First-principles data

Q: What does r2SCAN meta-GGA give for TbIrIn (#189)?
A: The electrons per atom (filled shells, Tb 5d) is 2.1, the band centre from the Fermi level (filled shells, Tb 5d) is -2.64 eV, the electrons per atom (filled shells, Ir 5d) is 8.2, the band centre from the Fermi level (filled shells, Ir 5d) is -2.34 eV, the electrons per atom (filled shells, In 5s) is 1.1 and the band centre from the Fermi level (filled shells, In 5s) is -6.11 eV.

Task: estimate the r2SCAN+U+rVV10 result for WOI3 (#136).
Answer: electrons per atom (filled shells, W 5d) 3.9, band centre from the valence band top (filled shells, W 5d) -3.86 eV, electrons per atom (filled shells, O 2p) 4.8, band centre from the valence band top (filled shells, O 2p) -5.21 eV, electrons per atom (filled shells, I 5p) 5.1 and band centre from the valence band top (filled shells, I 5p) -2.15 eV

Task: estimate the r2SCAN+rVV10 result for ZnGa2Te4 (#111).
Answer: electrons per atom (filled shells, Zn 3d) 10, band centre from the valence band top (filled shells, Zn 3d) -6.91 eV, electrons per atom (filled shells, Ga 4s) 1.2, band centre from the valence band top (filled shells, Ga 4s) -6.98 eV, electrons per atom (filled shells, Ga 4p) 1.9 and electrons per atom (filled shells, Te 5s) 1.7

Q: What does r2SCAN meta-GGA give for Zr2IrGa2 (#127)?
A: The electrons per atom (filled shells, Ga 4p) is 2.4 and the band centre from the Fermi level (filled shells, Ga 4p) is -2.91 eV.

Q: What does r2SCAN meta-GGA give for V6SnSi (#200)?
A: The electrons per atom (filled shells, V 3d) is 4.0, the band centre from the Fermi level (filled shells, V 3d) is -1.44 eV, the electrons per atom (filled shells, Sn 5s) is 1.3, the band centre from the Fermi level (filled shells, Sn 5s) is -8.67 eV, the electrons per atom (filled shells, Sn 5p) is 3.2 and the band centre from the Fermi level (filled shells, Sn 5p) is -3.45 eV.

Task: estimate the r2SCAN meta-GGA result for Sc2Ir2Ga (#71).
Answer: electrons per atom (filled shells, Sc 3d) 1.7, band centre from the Fermi level (filled shells, Sc 3d) -2.64 eV, electrons per atom (filled shells, Ir 5d) 8.1, band centre from the Fermi level (filled shells, Ir 5d) -2.98 eV, electrons per atom (filled shells, Ga 4s) 1.3 and band centre from the Fermi level (filled shells, Ga 4s) -7.34 eV

Q: What does r2SCAN meta-GGA give for Sr2AgAu4Ge3 (#115)?
A: The electrons per atom (filled shells, Ag 4d) is 9.9, the band centre from the Fermi level (filled shells, Ag 4d) is -4.78 eV, the electrons per atom (filled shells, Au 5d) is 9.7, the band centre from the Fermi level (filled shells, Au 5d) is -4.97 eV, the electrons per atom (filled shells, Ge 4s) is 1.7 and the band centre from the Fermi level (filled shells, Ge 4s) is -8.57 eV.

Q: What does r2SCAN meta-GGA give for TiTa2AlC2 (P63/mmc)?
A: The electrons per atom (filled shells, Ti 3d) is 2.8, the band centre from the Fermi level (filled shells, Ti 3d) is -3.56 eV, the electrons per atom (filled shells, Ta 5d) is 3.9, the band centre from the Fermi level (filled shells, Ta 5d) is -3.42 eV, the electrons per atom (filled shells, Al 3p) is 2.2 and the band centre from the Fermi level (filled shells, Al 3p) is -3.36 eV.